Relaxed structures from a DFT study of Ta(cyclo[CCHCHCHCH])Cp adsorbed on N-terminated ε-TaN(10-11)

They can include metastable forms and reference structures, such as a clean host or a free molecule. Learned potentials proposed many of the starting structures, and made any amorphous part.

A slab (C10H9N84Ta85), relaxed in rev-vdW-DF2 with the first 98 atoms held:
188
Lattice="14.9646 0 0 -5.2147 13.088 0 0 0 27.5" pbc="T T F"
N 11.251 1.442 6
N 1.955 3.312 6
N 7.623 5.182 6
N -1.673 7.051 6
N 3.996 8.921 6
N 9.664 10.791 6
N 0.368 12.661 6
Ta 7.607 0.112 6.553
Ta 13.276 1.981 6.553
Ta 3.98 3.851 6.553
Ta 9.648 5.721 6.553
Ta 0.352 7.59 6.553
Ta 6.02 9.46 6.553
Ta -3.276 11.33 6.553
N 3.023 0.073 6.961
Ta 1.599 1.541 6.961
N 8.692 1.943 6.961
Ta 7.267 3.411 6.961
N -0.604 3.812 6.961
Ta -2.029 5.281 6.961
N 5.064 5.682 6.961
Ta 3.64 7.15 6.961
N 10.732 7.552 6.961
Ta 9.308 9.02 6.961
N 1.436 9.422 6.961
Ta 0.012 10.89 6.961
N 7.105 11.291 6.961
Ta 5.68 12.76 6.961
Ta 4.886 1.101 7.369
Ta 10.555 2.971 7.369
Ta 1.259 4.841 7.369
Ta 6.927 6.711 7.369
Ta -2.369 8.58 7.369
Ta 3.3 10.45 7.369
Ta 8.968 12.32 7.369
N -0.182 1.239 7.922
N 5.487 3.109 7.922
N 11.155 4.979 7.922
N 1.859 6.848 7.922
N 7.527 8.718 7.922
N -1.769 10.588 7.922
N 3.9 12.457 7.922
N 6.716 0.673 8.447
N 12.385 2.542 8.447
N 3.089 4.412 8.447
N 8.757 6.282 8.447
N -0.539 8.151 8.447
N 5.129 10.021 8.447
N -4.167 11.891 8.447
Ta 8.741 1.212 9
Ta -0.555 3.081 9
Ta 5.113 4.951 9
Ta 10.782 6.821 9
Ta 1.486 8.69 9
Ta 7.154 10.56 9
Ta -2.142 12.43 9
Ta 12.029 0.772 9.408
N 4.157 1.173 9.408
Ta 2.733 2.641 9.408
N 9.826 3.043 9.408
Ta 8.401 4.511 9.408
N 0.529 4.912 9.408
Ta -0.895 6.381 9.408
N 6.198 6.782 9.408
Ta 4.773 8.251 9.408
N -3.098 8.652 9.408
Ta 10.442 10.12 9.408
N 2.57 10.521 9.408
Ta 1.146 11.99 9.408
N 8.239 12.391 9.408
Ta 0.352 0.332 9.816
Ta 6.02 2.201 9.816
Ta 11.689 4.071 9.816
Ta 2.393 5.941 9.816
Ta 8.061 7.811 9.816
Ta -1.235 9.68 9.816
Ta 4.433 11.55 9.816
N 10.248 0.469 10.369
N 0.952 2.339 10.369
N 6.62 4.209 10.369
N 12.289 6.078 10.369
N 2.993 7.948 10.369
N 8.661 9.818 10.369
N -0.635 11.688 10.369
N 7.85 1.772 10.894
N -1.446 3.642 10.894
N 4.223 5.512 10.894
N 9.891 7.382 10.894
N 0.595 9.251 10.894
N 6.263 11.121 10.894
N -3.033 12.991 10.894
Ta 4.206 0.442 11.447
Ta 9.875 2.312 11.447
Ta 0.579 4.181 11.447
Ta 6.247 6.051 11.447
Ta -3.049 7.921 11.447
Ta 2.619 9.79 11.447
Ta 8.288 11.66 11.447
Ta 0.24 7.475 11.84
Ta -3.368 11.216 11.843
Ta 7.495 -0.001 11.859
N 14.592 0.401 11.851
Ta 13.171 1.866 11.854
N 5.297 2.266 11.855
Ta 3.883 3.739 11.855
N 10.962 4.131 11.859
Ta 9.549 5.604 11.853
N 1.667 6.012 11.855
N 7.339 7.874 11.862
Ta 5.936 9.355 11.858
N -1.951 9.749 11.857
N 3.699 11.622 11.866
Ta 1.49 1.433 12.265
Ta 7.151 3.309 12.264
Ta 12.818 5.165 12.261
Ta 3.535 7.042 12.274
Ta 9.208 8.902 12.26
Ta -0.098 10.787 12.277
Ta 5.575 12.653 12.267
N 11.383 1.567 12.806
N 2.094 3.446 12.794
N 7.76 5.321 12.798
N -1.54 7.172 12.783
N 4.147 9.068 12.809
N 9.819 10.92 12.784
N 0.491 12.787 12.805
N 3.305 0.966 13.335
N 8.967 2.838 13.321
N -0.33 4.695 13.326
N 11.022 8.436 13.324
N 7.427 12.216 13.309
N 5.345 6.6 13.368
N 1.716 10.306 13.387
Ta 5.387 1.588 13.928
Ta 11.057 3.46 13.94
Ta 1.735 5.344 13.928
Ta 7.417 7.215 13.942
Ta -1.878 9.073 13.933
Ta 3.763 10.91 13.917
Ta 9.496 12.807 13.923
Ta 8.548 1.065 14.278
N 0.778 1.553 14.328
Ta -0.737 2.89 14.263
N 6.431 3.429 14.318
Ta 4.928 4.779 14.27
N 12.087 5.291 14.314
Ta 10.587 6.644 14.27
N 2.797 7.13 14.338
Ta 1.298 8.49 14.345
N 8.522 8.998 14.336
Ta 7.094 10.43 14.255
N -0.85 10.89 14.3
Ta -2.324 12.257 14.265
N 4.819 12.758 14.286
Ta 2.661 2.614 14.596
Ta 8.329 4.47 14.595
Ta -0.991 6.332 14.59
Ta 4.632 8.236 14.633
Ta 10.365 10.079 14.588
Ta 11.997 0.663 14.668
Ta 1.043 11.88 14.696
N 6.813 0.719 15.114
N 12.495 2.568 15.146
N 3.17 4.44 15.157
N 8.841 6.296 15.163
N -0.548 8.138 15.163
N 5.351 10.113 15.201
N -4.067 11.904 15.167
C 2.916 9.642 15.988
C 3.075 11.165 16.087
Ta 5.229 11.91 16.184
H 3.725 9.008 16.489
C 1.561 9.361 16.477
C 1.905 11.623 16.849
H 1.281 8.391 16.902
C 0.988 10.575 16.997
H 12.612 0.977 17.059
H 1.801 12.61 17.293
C 11.884 0.208 17.356
H 0.037 10.625 17.526
H 7.98 11.464 17.503
C 7.022 11.931 17.713
C 10.582 0.466 17.939
H 10.038 1.405 17.873
C 5.938 11.37 18.442
C 4.916 12.358 18.551
H 5.88 10.351 18.82
H 3.947 12.213 19.023

A slab (C10H9N84Ta85), relaxed in rev-vdW-DF2 with the first 98 atoms held:
188
Lattice="14.9646 0 0 -5.2147 13.088 0 0 0 27.5" pbc="T T F"
N 11.251 1.442 6
N 1.955 3.312 6
N 7.623 5.182 6
N -1.673 7.051 6
N 3.996 8.921 6
N 9.664 10.791 6
N 0.368 12.661 6
Ta 7.607 0.112 6.553
Ta 13.276 1.981 6.553
Ta 3.98 3.851 6.553
Ta 9.648 5.721 6.553
Ta 0.352 7.59 6.553
Ta 6.02 9.46 6.553
Ta -3.276 11.33 6.553
N 3.023 0.073 6.961
Ta 1.599 1.541 6.961
N 8.692 1.943 6.961
Ta 7.267 3.411 6.961
N -0.604 3.812 6.961
Ta -2.029 5.281 6.961
N 5.064 5.682 6.961
Ta 3.64 7.15 6.961
N 10.732 7.552 6.961
Ta 9.308 9.02 6.961
N 1.436 9.422 6.961
Ta 0.012 10.89 6.961
N 7.105 11.291 6.961
Ta 5.68 12.76 6.961
Ta 4.886 1.101 7.369
Ta 10.555 2.971 7.369
Ta 1.259 4.841 7.369
Ta 6.927 6.711 7.369
Ta -2.369 8.58 7.369
Ta 3.3 10.45 7.369
Ta 8.968 12.32 7.369
N -0.182 1.239 7.922
N 5.487 3.109 7.922
N 11.155 4.979 7.922
N 1.859 6.848 7.922
N 7.527 8.718 7.922
N -1.769 10.588 7.922
N 3.9 12.457 7.922
N 6.716 0.673 8.447
N 12.385 2.542 8.447
N 3.089 4.412 8.447
N 8.757 6.282 8.447
N -0.539 8.151 8.447
N 5.129 10.021 8.447
N -4.167 11.891 8.447
Ta 8.741 1.212 9
Ta -0.555 3.081 9
Ta 5.113 4.951 9
Ta 10.782 6.821 9
Ta 1.486 8.69 9
Ta 7.154 10.56 9
Ta -2.142 12.43 9
Ta 12.029 0.772 9.408
N 4.157 1.173 9.408
Ta 2.733 2.641 9.408
N 9.826 3.043 9.408
Ta 8.401 4.511 9.408
N 0.529 4.912 9.408
Ta -0.895 6.381 9.408
N 6.198 6.782 9.408
Ta 4.773 8.251 9.408
N -3.098 8.652 9.408
Ta 10.442 10.12 9.408
N 2.57 10.521 9.408
Ta 1.146 11.99 9.408
N 8.239 12.391 9.408
Ta 0.352 0.332 9.816
Ta 6.02 2.201 9.816
Ta 11.689 4.071 9.816
Ta 2.393 5.941 9.816
Ta 8.061 7.811 9.816
Ta -1.235 9.68 9.816
Ta 4.433 11.55 9.816
N 10.248 0.469 10.369
N 0.952 2.339 10.369
N 6.62 4.209 10.369
N 12.289 6.078 10.369
N 2.993 7.948 10.369
N 8.661 9.818 10.369
N -0.635 11.688 10.369
N 7.85 1.772 10.894
N -1.446 3.642 10.894
N 4.223 5.512 10.894
N 9.891 7.382 10.894
N 0.595 9.251 10.894
N 6.263 11.121 10.894
N -3.033 12.991 10.894
Ta 4.206 0.442 11.447
Ta 9.875 2.312 11.447
Ta 0.579 4.181 11.447
Ta 6.247 6.051 11.447
Ta -3.049 7.921 11.447
Ta 2.619 9.79 11.447
Ta 8.288 11.66 11.447
Ta 3.888 3.737 11.843
Ta 2.281 13.084 11.839
N 14.594 0.395 11.862
Ta 13.191 1.876 11.858
N 5.304 2.27 11.857
N 10.954 4.143 11.866
Ta 9.535 5.608 11.859
N 1.669 6.01 11.851
Ta 0.247 7.475 11.854
N 7.338 7.875 11.855
Ta 5.924 9.348 11.855
N -1.962 9.741 11.859
Ta -3.375 11.213 11.853
N 3.707 11.621 11.855
Ta 1.499 1.423 12.26
Ta 7.157 3.308 12.277
Ta 12.831 5.174 12.267
Ta 3.531 7.042 12.265
Ta 9.192 8.918 12.264
Ta -0.106 10.774 12.261
Ta 5.575 12.651 12.274
N 11.402 1.589 12.809
N 2.11 3.441 12.783
N 7.747 5.308 12.805
N -1.541 7.176 12.806
N 4.135 9.055 12.794
N 9.801 10.93 12.798
N 0.501 12.781 12.783
N 3.313 0.957 13.325
N -0.282 4.737 13.309
N 5.346 6.575 13.335
N 11.008 8.447 13.321
N 1.711 10.304 13.326
N 8.972 2.827 13.387
N 7.385 12.209 13.368
Ta 5.377 1.594 13.933
Ta 11.018 3.43 13.917
Ta 1.787 5.328 13.922
Ta 7.428 7.197 13.927
Ta -1.866 9.069 13.94
Ta 3.776 10.953 13.928
Ta 9.458 12.824 13.942
Ta 8.554 1.01 14.345
N 0.813 1.519 14.336
Ta -0.616 2.951 14.255
N 6.405 3.412 14.3
Ta 4.932 4.778 14.265
N 12.074 5.279 14.285
Ta 10.589 6.674 14.279
N 2.819 7.162 14.328
Ta 1.304 8.499 14.263
N 8.471 9.039 14.318
Ta 6.968 10.388 14.27
N -0.837 10.9 14.314
Ta -2.336 12.253 14.27
N 4.838 12.739 14.337
Ta 11.888 0.757 14.633
Ta 2.656 2.6 14.588
Ta 4.702 8.223 14.596
Ta 10.37 10.079 14.595
Ta 1.05 11.941 14.59
Ta 8.299 4.402 14.695
Ta -0.926 6.271 14.668
N 8.853 6.328 15.114
N -0.429 8.177 15.146
N 6.708 0.659 15.163
N 12.606 2.635 15.201
N 3.188 4.425 15.167
N 5.211 10.049 15.157
N -4.082 11.905 15.163
C 10.172 2.161 15.989
C 10.33 3.684 16.088
Ta 12.484 4.431 16.183
H 10.982 1.528 16.488
C 8.819 1.877 16.479
C 9.158 4.141 16.849
H 8.541 0.906 16.904
C 8.244 3.09 16.998
H -0.281 6.563 17.04
H 9.051 5.128 17.293
C -1.021 5.806 17.343
H 7.291 3.139 17.525
H 0.266 3.958 17.499
C -0.686 4.439 17.708
C -2.317 6.086 17.929
H 12.117 7.033 17.858
C 13.19 3.898 18.445
C 12.181 4.901 18.549
H 13.118 2.883 18.83
H 11.212 4.772 19.025
